Y2ScAg3S6 (P31m, No. 157) by PBEsol => hole mass (harmonic mean over directions) 0.548 m_e, shear modulus (Hill average) 19.75 GPa, Young's modulus (Hill average) 54.44 GPa, highest zone-centre vibration of the computed cell 331.9 cm⁻¹, energy of mixing from YAgS2 and ScAgS2 in the P3m1 structure 6.119 meV/atom, Poisson's ratio (Hill average) 0.378
Rb4K4Ag4AsP3 (Cm, No. 8) by r2SCAN (remark: doubtful) => hole mass (harmonic mean over directions) 2.718 m_e
CsRbAuP (Ama2, No. 40) by MS-B86bl => hole mass (harmonic mean over directions) 1.518 m_e
Ag2CdSiS2Te2 (Fmm2, No. 42) by r2SCAN => hole mass (harmonic mean over directions) 0.502 m_e
KGeF2Cl (P2_1/m, No. 11) by PBEsol (remark: doubtful) => hole mass (harmonic mean over directions) 0.916 m_e
MgPbBr4 (P2/m, No. 10) by rVV10 => hole mass (harmonic mean over directions) 0.792 m_e, shear modulus (Hill average) 9.56 GPa, Young's modulus (Hill average) 24.69 GPa, Poisson's ratio (Hill average) 0.291
Ba2SrCaSe4 (P2/m, No. 10) by HSE06 => hole mass (harmonic mean over directions) 0.525 m_e
InGaAl2O6 (C2/c) by rMS-RPBEl => hole mass (harmonic mean over directions) 1.194 m_e
Rb6BiAsS8 (P-43m) by WC (remark: doubtful) => hole mass (harmonic mean over directions) 2.823 m_e
Al2AsSb (P3m1, No. 156) by vdW-DF3-opt1 => hole mass (harmonic mean over directions) 0.235 m_e
Hf2SSe3 (Pmn2_1, No. 31) by GLLB-SC => hole mass (harmonic mean over directions) 0.325 m_e
Cs2HOCl (P2_1/m, No. 11) by r2SCAN (remark: doubtful) => hole mass (harmonic mean over directions) 4.306 m_e
Al5As4P (I-4, No. 82) by r2SCAN+rVV10 => hole mass (harmonic mean over directions) 0.285 m_e
RhTeBr (C2/m, No. 12), sheet, thickness of 2 layers by rVV10 => hole mass (harmonic mean over directions) 1.270 m_e
Nb4Co4Ga2SbAs (I-4) by r2SCAN => hole mass (harmonic mean over directions) 0.465 m_e, energy of mixing from Nb2Co2GaSb and Nb2Co2GaAs in the I-42d structure 9.638 meV/atom
Ag3BrI2 (Imm2, No. 44) by r2SCAN+D4 => hole mass (harmonic mean over directions) 0.550 m_e
GeBi2S4 (R-3m, No. 166), sheet, thickness of 2 layers by LDA (remark: doubtful) => hole mass (harmonic mean over directions) 1.254 m_e
InAl4P4As (R3m, No. 160) by PBEsol+D3(BJ) => hole mass (harmonic mean over directions) 0.326 m_e
V2MnBr6 (C2/m, No. 12), sheet, 1-layer by HSE06 (remark: not the ground state; doubtful) => hole mass (harmonic mean over directions) 5.979 m_e
CaZrSiGeO7 (P1, No. 1) by PBEsol (remark: doubtful) => hole mass (harmonic mean over directions) 3.117 m_e
SrMg2V2O8 (R3m, No. 160) by r2SCAN (remark: doubtful) => hole mass (harmonic mean over directions) 2.020 m_e
RaSr2Cd6As6 (P-31m, No. 162) by TASK => hole mass (harmonic mean over directions) 0.184 m_e
Bi2Se2Te (R3m, No. 160), sheet, 1-layer by r2SCAN+D3(BJ) => hole mass (harmonic mean over directions) 0.414 m_e
In2SnSiO6 (P31m, No. 157) by HLE16 => hole mass (harmonic mean over directions) 1.210 m_e, median energy of the optical transitions 8.086 eV
SrGe2I6 (C2/m) by r2SCAN+rVV10 (remark: doubtful) => hole mass (harmonic mean over directions) 1.137 m_e
RbBa2TaO5 (Immm, No. 71) by r2SCAN-L (remark: doubtful) => hole mass (harmonic mean over directions) 3.409 m_e
K2Al2As2O (P-1, No. 2) by PBEsol (remark: doubtful) => hole mass (harmonic mean over directions) 0.416 m_e
Sn2PtS6 (C2/m, No. 12) by r2SCAN+D3(BJ) (remark: doubtful) => hole mass (harmonic mean over directions) 0.845 m_e
AlAsO4 (Cmmm) by r2SCAN+rVV10 => hole mass (harmonic mean over directions) 1.260 m_e
CsRbKCdF5 (Imm2) by PBEsol (remark: doubtful) => hole mass (harmonic mean over directions) 1.962 m_e
strontium pyrotantalate (C2/m, No. 12) by PBEsol => hole mass (harmonic mean over directions) 1.661 m_e, shear modulus (Hill average) 25.71 GPa, Young's modulus (Hill average) 70.35 GPa, Poisson's ratio (Hill average) 0.368, longitudinal speed of sound in a polycrystal 4.704 km/s
CaAlAsO (P6_3mc, No. 186) by LDA => hole mass (harmonic mean over directions) 0.319 m_e